First-principles data

When the F-O pair (F off-centre on a vacant Si site and O off-centre on a vacant Ni site) in NiSi (Pnma, no. 62) (MnP type structure, 96-site supercell, 2.47 Å apart, on lattice sites 2.26 Å apart, sharing no host neighbours, F beside 2 Ni, O beside 3 Si) is calculated with r2SCAN meta-GGA, the relaxation volume change ΔV_rel on pairing is -3.5 Å3, the maximum displacement d_max of the host atoms is 0.22 Å, the q_Bader(F) is -0.73 e, the shortest F-Ni interatomic distance is 2.11 Å, the off-center displacement of F is 0.69 Å and the q_Bader(O) is -1.70 e.

We ran r2SCAN meta-GGA on interstitial O paired with Ti substituting for Co in Co (Fm-3m, no. 225) (108-site cell, pair distance 3.08 Å, 3 common host neighbours, O with 6 Co neighbours, moments antiparallel) and found that its relaxation volume change ΔV_rel on pairing is -0.1 Å3, its maximum displacement d_max of the host atoms is 0.18 Å, its q_Bader(Ti) is 1.31 e, its shortest Ti-Co interatomic distance is 2.50 Å, its off-center displacement of Ti is 0.06 Å and its q_Bader(O) is -1.16 e.

When the O-S pair (O off-centre on a vacant Ir site and S off-centre on a vacant Ir site) in Ir (Fm-3m) (108-site supercell, 2.11 Å apart, on lattice sites 2.72 Å apart, sharing no host neighbours, O beside 2 Ir, S beside 4 Ir) is calculated with r2SCAN meta-GGA, the relaxation volume change ΔV_rel on pairing is -0.2 Å3, the maximum displacement d_max of the host atoms is 0.13 Å, the q_Bader(O) is -0.77 e, the shortest O-Ir interatomic distance is 1.94 Å, the off-center displacement of O is 1.32 Å and the q_Bader(S) is -0.04 e.

We ran r2SCAN meta-GGA on the substitutional Ru-S pair (both on Mo sites) in Mo (Im-3m, no. 229) (supercell of 108 sites, relaxed pair distance 4.65 Å, unrelaxed 4.46 Å, 1 shared host neighbour) and found that its relaxation volume change ΔV_rel on pairing is -0.1 Å3, its maximum displacement d_max of the host atoms is 0.05 Å, its q_Bader(Ru) is -0.82 e, its shortest Ru-Mo interatomic distance is 2.74 Å, its off-center displacement of Ru is 0.00 Å and its q_Bader(S) is -1.03 e.

We ran r2SCAN meta-GGA on interstitial O paired with Ru substituting for Cu in Al₂Cu (I4/mcm, no. 140) (θ phase, supercell of 96 sites, pair separation 3.82 Å, 1 common host neighbour, O coordinated by 4 Al) and found that its relaxation volume change ΔV_rel on pairing is -0.2 Å3, its maximum displacement d_max of the host atoms is 0.21 Å, its q_Bader(Ru) is -3.90 e, its shortest Ru-Al interatomic distance is 2.49 Å, its off-center displacement of Ru is 0.03 Å and its q_Bader(O) is -1.82 e.

We ran r2SCAN meta-GGA on the Ti-P pair (Ti on Ru's site and P on Ru's site) in Ru (P63/mmc) (96-site supercell, 2.78 Å apart, on lattice sites 2.65 Å apart, sharing 2 host neighbours) and found that its relaxation volume change ΔV_rel on pairing is 0.2 Å3, its maximum displacement d_max of the host atoms is 0.04 Å, its q_Bader(Ti) is 1.43 e, its shortest Ti-Ru interatomic distance is 2.65 Å, its off-center displacement of Ti is 0.03 Å and its q_Bader(P) is -0.42 e.

When the substitutional Rh-F pair (both on Cu sites) in Cu (Fm-3m, no. 225) (supercell of 108 sites, relaxed pair distance 4.33 Å, unrelaxed 4.37 Å, 1 shared host neighbour) is calculated with r2SCAN meta-GGA, the relaxation volume change ΔV_rel on pairing is 0.0 Å3, the maximum displacement d_max of the host atoms is 0.06 Å, the q_Bader(Rh) is -0.42 e, the shortest Rh-Cu interatomic distance is 2.54 Å, the off-center displacement of Rh is 0.01 Å and the q_Bader(F) is -0.75 e.

We ran r2SCAN meta-GGA on the interstitial-interstitial H–N complex in Rh (Fm-3m, no. 225) (108-site supercell, pair separation 3.94 Å, 1 common host neighbor, H coordinated by 6 Rh and N by 6 Rh) and found that its relaxation volume change ΔV_rel on pairing is 0.1 Å3, its maximum displacement d_max of the host atoms is 0.12 Å, its q_Bader(H) is -0.09 e, its shortest H-Rh interatomic distance is 1.86 Å, its q_Bader(N) is -0.88 e and its shortest N-Rh interatomic distance is 1.98 Å.